Calculated properties

GLLB-SC run on SnO2 [Fd-3m], +4.5% shear strain between [110] and [001] finished: theoretical Eg (direct) = 4.307 eV [measured: unstrained SnO2 (tetragonal, P42/mnm): band gap = 3.6 eV]
HSE06+D3(BJ) run on Ga4Al4TeSe7 [P3m1], -1.5% biaxial strain in the (0001) plane finished: theoretical Eg (direct) = 1.871 eV
HSE06 run on Ta2MgS4 [Pnnm] finished: theoretical Eg (direct) = 1.379 eV
PBEsol run on Hg2Zn6S6TeSe [Imm2], +1.6% biaxial strain in the (001) plane finished: theoretical Eg (direct) = 0.626 eV
HSE06 run on GaAsO4 [C2/m] finished: theoretical Eg (direct) = 3.554 eV
GW (G₀W₀@r2SCAN) run on stannite HgCu2SiTe4 [I-42m] finished: theoretical Eg (direct) = 0.662 eV
HSE06 run on HgAs2 [Pna21], on the lattice of ZnAs2 finished: theoretical Eg (direct) = 1.357 eV
HSEsol run on Li4BaSb2 [R-3m] finished: theoretical Eg (direct) = 1.617 eV